Zn4Cu4Ca [I4/m, no. 87], (101) surface, film thickness 7.6 Å
functional: LDA
remark: doubtful
DOS near EF (about ±0.2 eV): 0.424 states/eV per atom

Al3PtCa2 [R-3m, no. 166]
functional: OFR2
DOS near EF (about ±0.4 eV): 0.448 states/eV per atom

ordered Cd0.5Hg0.5S [P3m1, no. 156], (11-20) surface, film thickness 8.3 Å
functional: HSE06
remark: doubtful: it includes the strain energy of another functional's geometry
specific surface energy: 0.27 J/m²

Pt5Y4Ca, (101)-oriented slab, approx. thickness: 10 Å, orientation: {510} (parent cubic basis), substitution: Ni for outermost Pt
functional: PBEsol
mean NN distance: 2.789 angstrom
thickness d from the bottommost to the topmost atom: 9.010 angstrom
distance from a substituted site to the nearest host atom in the film: 2.626 angstrom

Fe2Nb2O7 [C2/m], (110) surface, 10.0 Å film
functional: r2SCAN+rVV10
specific surface energy: 0.44 J/m²

A15 SnMo3, Au_Mo, substituted fraction x = 1/24
functional: r2SCAN+D3(BJ)-ATM+SOC
DOS near EF (about ±0.4 eV): 0.586 states/eV per atom

Bi3Ti8Hf4Sb [Cm, no. 8]
functional: r2SCAN
enthalpy of formation: -0.25 eV per atom

CsF2 [I4/mmm]
functional: HISS+SOC
cell volume per atom: 20.9 Å^3/atom

AlZn3Ba4 [Pmm2, no. 25]
functional: r2SCAN
cell length a: 4.662 angstrom
b-axis length: 5.420 angstrom
unit-cell edge length c: 11.17 angstrom
density: 4.543 g/cm3
mean NN distance: 2.954 angstrom
mean Zn–neighbor distance (2 nearest neighbors): 2.489 angstrom

TaHfVC3 [I4mm, no. 107], (110) surface, film thickness 4.4 Å
functional: PBEsol
DOS near EF (about ±0.2 eV): 0.462 states/eV per atom

MoSTe [P3m1]
functional: M06-2X
remark: doubtful
calculated largest Eg near the Fermi energy: 2.451 eV
calculated occupied-unoccupied gap: 2.451 eV

CuNi2Ti [P4/mmm, no. 123], (110) surface, film thickness 6.4 Å
functional: r2SCAN
mean NN distance: 2.442 angstrom
film thickness measured between the outermost atomic centers: 4.372 angstrom
separation of the closest pair of atoms: 2.379 angstrom